DFT results

According to transition-state theory on r2SCAN+rVV10, the reaction CCTBA → Co2(CO)5(C6H10)* + CO* (CCTBA = dicobalt hexacarbonyl tert-butylacetylene) at a full inhibitor layer of aniline (bound by aniline → C6H6N* + ½ H2; 1.9 per nm²) on clean Ru(0001) (cell footprint 1.57 nm², gas pressure set to 10 Pa) (remark: not checked against measurements; from a constrained structure, not a true saddle; other bonds change too; the top may be a constrained point on the way into the layer; with estimated vibrations) has a log10 of the reverse rate constant in s⁻¹ (250 °C) of -21.1.

According to optB88-vdW//r2SCAN+rVV10, the reaction MoCl5 → MoCl4* + Cl* at a full inhibitor layer of diethyl disulfide (bound by Et2S2 → 2 C2H5S*; 2.8 per nm²) on clean (100)-oriented TiN surface (1.78 nm² supercell) (remark: not checked against measurements; other bonds change too) has a reaction energy (from the separated reactants to the adsorbed products) of -1.73 eV.

At the transition-state theory on HSE06-D3(BJ)//r2SCAN+rVV10 level, the reaction HfCl4 → HfCl3* + Cl* at a full inhibitor layer of 1,2-ethanedithiol (bound by ethanedithiol + OH* → C2H5S2* + H2O; 3.3 per nm²) on amorphous HfO2 with 6.7×10¹⁴ OH/cm² (cell footprint 1.19 nm², gas pressure set to 10 Pa) (remark: not checked against measurements; one patch of a glass that a learned potential made; the product can fall back, so it assumes a further step that takes 1 s; with estimated vibrations) shows a log10 of the net rate per site in s⁻¹, ignoring competing reactions (150 °C) of -7.1, a log10 of the net rate per site in s⁻¹, ignoring competing reactions (250 °C) of -7.5 and a log10 of the net rate per site in s⁻¹, ignoring competing reactions (350 °C) of -8.5.

According to rev-vdW-DF2//r2SCAN+rVV10, the reaction [C6H6O3P]* + HfCl4 → Cl* + [C6H6O3P]HfCl3* at a full inhibitor layer of phenylphosphonic acid (bound by PhPO3H2 → PC6H6O3* + ½ H2; 4.7 per nm²) on clean Cu(111) (1.48 nm² supercell) (remark: not checked against measurements; includes a rearrangement of the surface) has a reaction energy (from the separated reactants to the adsorbed products) of 0.62 eV.

According to transition-state theory on rev-vdW-DF2//r2SCAN+rVV10, the reaction O-H* + AlHMe2 → O-AlMe2* + H2 (AlHMe2 = hydridodimethylaluminium) at a full inhibitor layer of (dimethylamino)trimethylsilane (bound by SiMe3(NMe2) + H* → SiC3H9* + C2H7N; 0.7 per nm²) on methylated amorphous SiO2 (a model of SiOCH), with 2.8 Si-CH3 and 1.4 OH per nm² (1.45 nm² cell, gas at 10 Pa) (remark: not checked against measurements; one patch of a glass that a learned potential made; the slab may have a lower form; with estimated vibrations) has a log10 of the net rate per site in s⁻¹, ignoring competing reactions (150 °C) of -6.8, a log10 of the net rate per site in s⁻¹, ignoring competing reactions (250 °C) of -5.8 and a log10 of the net rate per site in s⁻¹, ignoring competing reactions (350 °C) of -5.1.

According to r2SCAN+rVV10, tetrakis(dimethylamido)hafnium adsorbed on a full inhibitor layer of acetone (bound by acetone → C3H5O* + ½ H2; 4.7 per nm²), less one molecule per cell, on bare W(110) (1.48 nm² cell) has a shortest distance from the molecule's H to the surface's W of 2.73 Å, a height of the precursor's Hf above the undisturbed layer's top heavy atom of 2.8 Å and a net Bader charge of the adsorbed molecule of -0.01 e.